Simulation summary

Q: What does HSE06 give for Al replacing Hf next to Ta replacing Hf in polar orthorhombic hafnia [Pca21] (charge +1, spin 1/2, about C1 symmetry, nucleus: Hf with 7 O at 2.04 to 2.26 Å, 3.68 Å from the atom with the most spin) (remark: the electron may be partly the host's own; the isotropic part lacks core polarization)?
A: The hafnium-177 hyperfine interaction tensor eigenvalue closest to zero is -5.08 MHz, the ¹⁷⁷Hf HFC principal value A_ii (second largest in magnitude) is -5.52 MHz and the ¹⁷⁷Hf HFC principal value A_ii (greatest in magnitude) is -5.64 MHz.